Simulation summary

Calculations on AlCu2GaO4 (Pnnm, No. 58) with r²SCAN (remark: doubtful) yield a harmonic mean of the directional hole effective masses of 4.624 mₑ.
With PBE, we obtain for the (11-20) surface of In2AlAsSb2 (P3m1) (4.5 Å film) an ionization potential (IP) of 5.02 eV.
With PBE, we obtain for a N substitutional on O (next to 2 Ti) in BaO3Ti (Amm2, No. 38) (site fraction 1/18) an a-axis lattice constant of 3.989 angstrom, a b lattice parameter of 5.845 angstrom, a unit-cell parameter c of 5.879 angstrom, an average of the 2 shortest interatomic distances from the doping site of 2.033 angstrom and a lattice volume change on a per-atom basis of 1.343 %.
With PBEsol, we obtain for MnP-type AsMo a V/N of 15.9 Å3/atom.
With PBE+D3(BJ), we obtain for a substitutional Br impurity in gray selenium (Se) (site fraction 1/27) (remark: doubtful) a total spin magnetic moment of the cell of 0.185 μB and a largest local spin magnetic moment μ_spin of 0.018 μB.
With revPBE, we obtain for the neutral vacancy in fcc Ti (27 atoms per supercell, pure elements as reference) (remark: doubtful: it includes the strain energy of another functional's geometry) a formation energy of 1.85 eV. In experiments on Ti (P63/mmc), the vacancy formation energy is 1.27 eV.
With r2SCAN+rVV10, we obtain for Zn substituting for Ga (site 3 of 3) in Ga3Al4P7 (R3m) (1 in 9) (remark: doubtful: it includes the strain energy of another functional's geometry) a substitutional energy of 1.22 eV.
Calculations on a 2D slab of AlCl3 (C2/m, No. 12) (number of layers: 1) with rSCAN yield an ionization potential (IP) of 8.33 eV.
With PBEsol, we obtain for CoSi2 (P4/mmm, No. 123) a formation energy per atom of -0.43 eV atom⁻¹. Measurements on CoSi2 (Fm-3m) find a formation enthalpy of -0.356 eV/atom (298 K).
With HSE06@PBE, we obtain for a (10-10) slab of wurtzite OZn (P6_3mc, No. 186) (11.2 Å thick film) a theoretical smallest valence-to-conduction band gap at the same k-point of 2.566 eV. Measurements on bulk OZn (wurtzite, P63mc) find a band gap of 3.37 eV.
Calculations on a (010) slab of alpha-O5V2 (Pmmn, No. 59) (11.6 Å thick film) with r²SCAN yield a surface energy of 0.77 J/m2.
With r²SCAN, we obtain for a (101) slab of phi-AgIn2 (8.9 Å thick film) (remark: doubtful) a D(E) averaged from about 0.2 eV below to about 0.2 eV above EF of 0.327 states/eV per atom.
Calculations on H3Li2Rb (P-3m1, No. 164) with PBE0 yield a theoretical max. energy gap near EF of 4.249 eV and a theoretical energy gap between occupied and unoccupied states of 4.249 eV.
Calculations on LuO3Y (C2/m, No. 12) with AM05 yield a harmonic mean of the directional hole effective masses of 0.904 mₑ.
Calculations on a 2D slab of Li2O3Te (C2/c, No. 15) (number of layers: 1) with PBE+D3(BJ) yield a mean nearest-neighbour (NN) spacing of 1.896 angstrom, a thickness between the outermost atoms of 4.361 angstrom, an a-axis lattice constant of 5.109 angstrom and a b lattice parameter of 9.508 angstrom.
With PBE, we obtain for the (11-20) surface of hexagonal Li3P (P63/mmc) (10.6 Å film) a theoretical VBM–CBM gap of 0.95 eV.
With r²SCAN, we obtain for a (11-20) slab of Bi2SnZn (R3m, No. 160) (6.9 Å thick film) a D(E) averaged from about 0.2 eV below to about 0.2 eV above EF of 0.553 states/eV per atom.
Calculations on a (110) slab of cubic AsGa (12.2 Å thick film) with SCAN yield an ionization potential (IP) of 5.10 eV. In the lab, the (110) surface of AsGa (F-43m) shows an ionisation energy of 5.47 eV (single crystal, (110) face, cleaved surface, photoelectric yield spectra).
Calculations on a 2D slab of SSe5Sn3 (Cm, No. 8) (4L) with PBE+D3(BJ) yield a harmonic mean of the directional hole effective masses of 1.472 mₑ.
With PBEsol, we obtain for Rb2Se4Te (C2/m, No. 12) a theoretical VBM–CBM gap of 0.70 eV.
Calculations on a B substitutional on C (next to 4 Nb and 2 Ta) in C3NbTa2 (I4/mmm, No. 139) (site fraction 1/15) with PBE yield an a-axis lattice constant of 3.170 angstrom, a unit-cell parameter c of 13.49 angstrom, an average of the 6 shortest interatomic distances from the doping site of 2.247 angstrom and a lattice volume change on a per-atom basis of 0.489 %.
Calculations on TiSi (Cmmm) with vdW-DF-cx yield a theoretical VBM–CBM gap of 0.00 eV. Experimentally, TiSi (Pnma) has a band gap of 0 eV (metallic, no gap).
Calculations on a 2D slab of Bi2MnSe2Te2 (R-3m, No. 166) (number of layers: 1) with PBE+D3(BJ) yield an E_vac − E_CBM of 3.84 eV.
With PBE, we obtain for AlCoFe3 (Cm, No. 8) (remark: doubtful: the cell and its end members may not have kept one structure) an enthalpy of mixing ΔH_mix from the I4/m end members Fe4Co and Al4Co of -107.2 meV atom⁻¹.